In experiments on PbCO3 (cerussite, Pnma), the density is 6.55 g/cm³. With r2SCAN, we obtain for PbCO3 (R32) a lattice constant a of 5.207 Å, a lattice constant c of 9.537 Å, a density of 5.945 g/cm³, a mean distance to the nearest neighbour of 1.545 Å and a mean distance from Pb to its 6 nearest neighbours of 2.550 Å. With r2SCAN+SOC, we obtain for the (10-10) surface plane of scandium hafnium boride (Sc2HfB6) (P6/mmm, hexagonal) (4.7 Å thick) (remark: doubtful: it includes the strain energy of another functional's geometry) a surface energy of 3.06 J/m2. With AM05, we obtain for neutral antisite Zr on the Hf sublattice (Zr_Hf) in cobalt hafnium zirconium silicide (Co6Hf2ZrSi6) (C2/m, monoclinic) (30-atom simulation cell, with respect to the elemental phases) (remark: doubtful: it includes the strain energy of another functional's geometry) a formation energy of -0.27 eV. With r2SCAN, we obtain for an intermetallic Ti3Nb2Al2(0001) slab (R-3m, rhombohedral) (13.3 Å thick) a work function of 3.07 eV. Calculations on intermetallic RbBi2 (Fd-3m, cubic) with LAK (remark: doubtful: the k-mesh, or the interpolation on it, may be too coarse) yield a density of states within about 0.4 eV of the Fermi level of 0.324 states/eV per atom. Calculations on Ag incorporated on the Zn sublattice (Ag_Zn) (site 1 of 2) in strontium zinc arsenide (Sr2Zn2As3) (C2/m, monoclinic) (substituted fraction x = 1/12) with HSE06 yield a substitution energy of 0.93 eV. With PBEsol, we obtain for intermetallic Nb8V (C2/m, monoclinic) a volume of 17.0 Å³/atom. With PBEsol, we obtain for the neutral Co vacancy (V_Co) in intermetallic CoAgCu (C2/m, monoclinic) (36 atoms per supercell) a density of states within about 0.4 eV of the Fermi level of 0.788 states/eV per atom, a spin polarisation near the Fermi level of -54.60 %, a net spin moment of the cell of 17.36 μB and a largest spin moment on one atom of 1.687 μB. With AM05, we obtain for intermetallic Mg2PdIn (P4/mmm, tetragonal) a density of states within about 0.4 eV of the Fermi level of 0.339 states/eV per atom. With BEEF-vdW, we obtain for ordered AgInS1.5Te0.5 (C2, monoclinic) (remark: doubtful: it includes the strain energy of another functional's geometry) a formation energy of -0.40 eV/atom. Calculations on In incorporated on the Pd sublattice (In_Pd) (next to 10 Pd and 4 Te) in palladium telluride (Pd13Te3) (Fd-3m, cubic) (substituted fraction x = 1/26) with HISS yield a density of states within about 0.4 eV of the Fermi level of 0.391 states/eV per atom. Calculations on ordered NbSe0.25S1.75 (P3m1, trigonal) with r2SCAN+D3(BJ) yield a density of states within about 0.4 eV of the Fermi level of 0.516 states/eV per atom and an energy of mixing from NbSe2 and NbS2 in the P-3m1 structure of 0.428 meV/atom.